| formula | space group | functional | result |
|---|---|---|---|
| NaFeTiS3 | P21/m | r2SCAN | EFG Vzz (Ti) 0.97 ×10²¹ V/m²; η of the EFG at Ti 0.21; absolute value of the nuclear quadrupole coupling constant of titanium 5.80 MHz; frequency of the uppermost Ti NQR line 1.24 MHz |
| Rb3Ca2PuO6 | #12 | HSE06 | computed min. direct gap 3.20 eV |
| Cs2KVBr6 | #225 | r2SCAN+U+rVV10 | electron density-of-states effective mass 4.4 m0; effective conduction band density of states (300 K) 2.3e+20 cm^-3; spacing of the two lowest conduction bands in the spin channel of the CBM 1.17 eV; separation between the spin-up and spin-down conduction band minima 1.20 eV; effective mass (holes) 6.9 m0; m*_DOS,h 6.4 m0 |
| Pr3Si2S8Br | C2/c | r2SCAN | distance between the nearest silicon and sulfur atoms 2.11 angstrom; distance between the nearest praseodymium and sulfur atoms 2.91 angstrom; distance between the nearest praseodymium and bromine atoms 3.09 angstrom |
| ZrCo2Ni | Cmcm | r2SCAN | mean atoms-in-molecules (AIM) charge on Zr 1.54 e; mean atoms-in-molecules (AIM) charge on Co -0.38 e; mean atoms-in-molecules (AIM) charge on Ni -0.78 e |
| K2GaP2 | #14 | r2SCAN+rVV10 | shortest P–P bond length 2.21 angstrom; distance between the nearest gallium and phosphorus atoms 2.27 angstrom; distance between the nearest potassium and phosphorus atoms 3.17 angstrom |
| Ba3PrRhO6 | #167 | r2SCAN shifted to the HSE06 gap | long-wavelength refractive index 2.12; high-frequency dielectric constant ε∞ 4.48; n at 589 nm 2.18; Δn (long-wavelength limit) 0.113; refractive-index anisotropy at 589 nm 0.130; Abbe's number 24 |
| ScMg2Pd2Ga | #26 | r2SCAN | absolute value of the nuclear quadrupole coupling constant of gallium 8.98 MHz; frequency of the uppermost Ga NQR line 5.02 MHz |
| CaZn2AlSi | #119 | r2SCAN | formation energy per atom -0.30 eV/atom |
| CoRh2Te4 | #12 | r2SCAN | occupation n_3d per Co atom 7.8; barycentre of the filled part of the Co 3d band referenced to the Fermi energy -2.32 eV; occupation n_4d per Rh atom 8.3; barycentre of the filled part of the Rh 4d band referenced to the Fermi energy -2.93 eV; occupation n_5s per Te atom 1.8; barycentre of the filled part of the Te 5s band referenced to the Fermi energy -12.07 eV |
| RbGeH | #11 | r2SCAN+rVV10 | absolute value of the nuclear quadrupole coupling constant of germanium 38.7 MHz; frequency of the uppermost Ge NQR line 6.42 MHz; EFG Vzz (H) 1.02 ×10²¹ V/m²; η of the EFG at H 0.03; absolute value of the nuclear quadrupole coupling constant of hydrogen 0.071 MHz; frequency of the uppermost H NQR line 0.053 MHz |
| Ca2[B3O3(OH)6](OH)·3H2O | P-1 | r2SCAN | electron density-of-states effective mass 0.56 m0; effective conduction band density of states (300 K) 1.1e+19 cm^-3; energy of the next conduction band above the lowest one 1.42 eV; effective mass (holes) 17 m0; m*_DOS,h 14 m0; effective density of states at the valence band edge at room temperature 1.4e+21 cm^-3 |
| Cu2Au6Ge | #12 | r2SCAN | stiffness matrix element C46 0.7 GPa |
| La2PdAg | #38 | r2SCAN | formation energy per atom -0.53 eV/atom |
| Tl3Y3HfTe8 | #166 | r2SCAN+rVV10 | distance to the convex hull 26 meV/atom; E_coh 4.29 eV/atom; mass per unit volume 6.54 g/cc; formation energy with SOC -1.131 eV/atom |
| C5H5AgN2O4 | C2/c | HSE06 | computed min. direct gap 4.18 eV; computed Eg (with SOC) 3.97 eV |
| gallium tribromide | #14 | r2SCAN+rVV10 | electron density-of-states effective mass 0.52 m0; effective conduction band density of states (300 K) 9.4e+18 cm^-3; energy of the next conduction band above the lowest one 0.20 eV; effective mass (holes) 3.2 m0; m*_DOS,h 11 m0; effective density of states at the valence band edge at room temperature 9.3e+20 cm^-3 |
| KTP-type KSnO(AsO4) | - | HSE06 | computed band gap Eg 4.27 eV |
| Sc2CoNiAl4 | #38 | r2SCAN | volume per atom 15.7 Å³ per atom |
| Ca2YPt3 | Cmmm | r2SCAN | reflectivity for light of wavelength 450 nm 53 %; reflectivity for light of wavelength 550 nm 66 %; reflectivity for light of wavelength 633 nm 72 %; reflectivity for light of wavelength 650 nm 72 % |
| Rb2Hf3OF12 | #166 | r2SCAN | cohesive energy per atom with spin-orbit coupling (SOC) 5.74 eV/atom |
| Pd3Pt7 | #12 | r2SCAN | shortest Pd–Pd bond length 2.76 angstrom; distance between the nearest palladium and platinum atoms 2.76 angstrom; shortest Pt–Pt bond length 2.77 angstrom |
| Ta5Al | #65 | r2SCAN | spectral extent of optical hyperbolicity 0.00 eV; avg. Im ε_inter for λ from 800 to 2500 nm 46 |
| Hf2NiPd | #12 | r2SCAN | average Bader volume of Hf 14.3 Å³; average Bader volume of Ni 18.1 Å³; average Bader volume of Pd 22.3 Å³ |
| NiSb2F8·6H2O | #14 | r2SCAN+U+rVV10 | occupation n_3d per Ni atom 8.2; centre of gravity of the occupied Ni 3d states with respect to the top of the valence band -1.69 eV; occupation n_5s per Sb atom 1.7; centre of gravity of the occupied Sb 5s states with respect to the top of the valence band -4.73 eV; occupation n_5p per Sb atom 1.2; centre of gravity of the occupied Sb 5p states with respect to the top of the valence band -3.43 eV |
| FeB12H12 | #2 | r2SCAN+rVV10 | distance between the nearest boron and hydrogen atoms 1.19 angstrom; distance between the nearest iron and hydrogen atoms 1.99 angstrom |
| BiSb7Te12 | #12 | r2SCAN+rVV10 | stiffness matrix element C46 10.7 GPa |
| Fe2TaSi | #63 | r2SCAN | volume per atom 13.1 Å³ per atom |
| Fe4Co | #69 | r2SCAN | μ0M 2.51 T; electron spin polarisation at εF -46 % |
| Rb4CuAuP2 | C2/m | r2SCAN+rVV10 | electron effective mass at 7° from the c axis 0.24 m0; electron mass parallel to the b-axis 0.60 m0; me* (7° from a*) 0.65 m0 |
| Sc5InGa3 | #193 | r2SCAN | μ0M 0.053 T; electron spin polarisation at εF 27 % |
| Yb2OS2 | #14 | r2SCAN | density of states at the Fermi level 0.37 per eV per atom |